Computed values

[G₀W₀@r2SCAN (with r2SCAN's spin-orbit coupling added)] monoclinic Tl2Sb2O(PO4)2 [Cm, #8]: calculated Eg^dir (G0W0+SOC) = 5.12 eV, calculated minimum direct gap minus fundamental gap from G0W0 with spin-orbit coupling = 0.03 eV
[G₀W₀@r2SCAN (with r2SCAN's spin-orbit coupling added)] rhombohedral ScGa2RhO6 [R-3m, #166]: calculated Eg^dir (G0W0+SOC) = 3.06 eV, calculated minimum direct gap minus fundamental gap from G0W0 with spin-orbit coupling = 0.09 eV
[G₀W₀@r2SCAN (with r2SCAN's spin-orbit coupling added)] trigonal BiMg2AlTe2 [P3m1, #156]: calculated Eg^dir (G0W0+SOC) = 0.99 eV, calculated minimum direct gap minus fundamental gap from G0W0 with spin-orbit coupling = 0.00 eV
[G₀W₀@r2SCAN (with r2SCAN's spin-orbit coupling added)] orthorhombic WSb2O6 [Fmm2, #42]: calculated Eg^dir (G0W0+SOC) = 3.99 eV, calculated minimum direct gap minus fundamental gap from G0W0 with spin-orbit coupling = 0.11 eV